Computed values

A Sb-for-S substitution (site 2 of 4) in In7GaSe4S4 (P3m1) (1-in-12 replacement) was studied in PET-OMAD-S+D3(BJ) (machine-learned potential), where its substitution energy equals 2.04 eV.
The (10-10) surface of Sc3Zn4Si2 (P-62m) (5.6 Å film) was studied in PET-OMat-S (machine-learned potential), where its γ_surf equals 1.52 J m-2.
Within GGA-PBEsol, the neutral Ti vacancy (next to 4 Cu, 4 Ti and 4 Zn) in Ti3CuZn2 (P4/mmm) (supercell size: 24 atoms) is found to have a density of states N(E) averaged over approximately EF ± 0.4 eV of 1.154 states/eV per atom.
Within HSE06, Sn substituting for Ta (site 2 of 2) in Ta3N5 (Cmcm) (1 in 18) (remark: doubtful: it includes the strain energy of another functional's geometry) is found to have a substitution energy of 6.57 eV.
Ba2Ag2Cu2Se3S (Cm) was studied in r²SCAN, where its harmonic mean of the directional hole effective masses equals 0.622 m_0.
Within r²SCAN, a neutral Y vacancy (site 2 of 3) in Y5CN4 (R-3m) (30-atom cell, from the pure elements) is found to have an energy of formation of 8.40 eV.
A neutral O vacancy (next to 3 Pt) in a sheet of MnPt3O8 (36-atom cell) was studied in r²SCAN (remark: not the ground state), where its E_vac − E_VBM equals 7.44 eV.
A neutral P antisite on the As site in GaAl5P5As (P3m1) (supercell size: 48 atoms) was studied in DSH, where its calculated largest spacing between adjacent energy levels near the Fermi level equals 2.237 eV and its calculated gap between the highest occupied and lowest unoccupied levels equals 2.237 eV.
The neutral Pt vacancy (site 3 of 5) in Y3Pt12Ga (P4/mmm) (32-atom simulation cell, with respect to the elemental phases) was studied in r²SCAN, where its energy of formation equals 1.77 eV.
Within r²SCAN, Y4CN (Imma) is found to have a ΔEf of -0.87 eV atom⁻¹.
Ni6Fe4CoPt (P1) was studied in MACE-MPA-0 (machine-learned potential), where its cell volume per atom equals 11.8 Å³/atom.
The (100) surface of ZrTiSn (I4/mmm) (slab thickness = 7.9 Å) was studied in GAM (remark: doubtful), where its maximum spin magnetic moment on a single atom equals 0.952 μ_B.
Within HSE06, a neutral Cu antisite on the Ta site (8-fold site) in Ta3Ru4Cu (Pmmm) (32-atom simulation cell, with respect to the elemental phases) (remark: doubtful: it includes the strain energy of another functional's geometry) is found to have an energy of formation of 1.52 eV.
A 2D form of MnCo2Se6 (C2/m) (1-layer) was studied in LDA, where its ΔEf equals -0.28 eV atom⁻¹.
Within r²SCAN, a neutral La antisite on the Ni site (next to 3 Ga, 1 La, 3 Ni and 3 Y) in LaYNi4Ga2 (P-6m2) (supercell size: 32 atoms) is found to have a density of states N(E) averaged over approximately EF ± 0.4 eV of 0.652 states/eV per atom.
Within PET-OMat-S+D3(BJ) (machine-learned potential), CaBiTe2Br (C2/m) is found to have a cell volume per atom of 34.8 Å³/atom.
Within r²SCAN, the (100) surface of ZrCoBC (P4/nmm) (5.0 Å film) is found to have a calculated band gap of 0.00 eV.
The (110) surface of TaAu5 (P4/mmm) (slab thickness = 6.2 Å) was studied in LDA, where its work function φ equals 4.82 eV.
Within r2SCAN+D3(BJ), the (110) surface of Nb5Ru (P4/mmm) (9.1 Å film) is found to have a density of states N(E) averaged over approximately EF ± 0.2 eV of 1.064 states/eV per atom.
Nb2Sn (I4/mmm) was studied in GGA-PBEsol, where its elastic stiffness constant C13 equals 112.0 GPa, its elastic stiffness constant C33 equals 288.2 GPa, its elastic stiffness constant C44 equals 91.62 GPa, its VRH Poisson's ratio equals 0.280, its longitudinal wave speed cL in a polycrystal equals 5.569 km s⁻¹ and its transverse sound velocity vt of the polycrystalline aggregate equals 3.077 km s⁻¹.
A vanadium-for-Zn substitution in stannite-type Cu2ZnSiTe4 (1-in-5 replacement) was studied in PBEsol+DMFT, where its largest paramagnetic-state d-shell local moment at long times equals 3.451 μ_B and its highest instantaneous on-site magnetic moment of the d electrons equals 3.599 μ_B.
SnTeS4 (Pmn21) was studied in LDA, where its calculated band gap equals 0.51 eV.
Ru substituting for Fe in Sr3TiFe2O9 (P-3m1) (1 in 6) was studied in r2SCAN-L, where its density of states N(E) averaged over approximately EF ± 0.4 eV equals 0.270 states/eV per atom, its spin polarization ratio near the Fermi energy equals 15.43 %, its total spin magnetic moment of the cell equals 21.04 μ_B and its maximum spin magnetic moment on a single atom equals 3.592 μ_B.
Within MACE-MPA-0 (machine-learned potential), Na substituting for V in B2 VRu (Pm-3m) (1 in 16) is found to have a substitution energy of 1.51 eV.
The (100) surface of YScInN3 (P4/nmm) (slab thickness = 6.6 Å) was studied in GGA-PBEsol, where its E_vac − E_VBM equals 3.90 eV.
A (11-20) film of KCuTe (about 11 Å thick (on the ordered crystal's own axes), with Cs for the outermost K) was studied in HSE06, where its CBM depth below vacuum equals 1.64 eV.
A Zr-for-Ti substitution (14-fold site) in Ti2Sn (P63/mmc) (1-in-24 replacement) was studied in r2SCAN+SOC (remark: doubtful: it includes the strain energy of another functional's geometry), where its substitution energy equals -0.24 eV.
Within rVV10, the (11-20) surface of KAsF6 (R-3m) (slab thickness = 15.0 Å) (remark: doubtful: it includes the strain energy of another functional's geometry) is found to have a γ_surf of 0.18 J m-2.
Within r²SCAN, a Cu-for-Zn substitution in VIr2Zn (P4/mmm) (1-in-8 replacement) is found to have a density of states N(E) averaged over approximately EF ± 0.4 eV of 0.713 states/eV per atom.
Within PET-OMat-S (machine-learned potential), Nb2Ni2GeSi (Pmc21) (remark: without LO-TO splitting) is found to have a highest phonon wavenumber at q = 0 (without LO–TO splitting) of 399 cm-1.
A Zr-for-Zn substitution in gahnite (ZnAl2O4) (1-in-8 replacement) was studied in GGA-PBEsol, where its substitution energy equals 1.88 eV.
A C-for-B substitution in Nb2RuB2 (P4/mnc) (1-in-16 replacement) was studied in r2SCAN+SOC (remark: doubtful: it includes the strain energy of another functional's geometry), where its substitution energy equals 1.42 eV.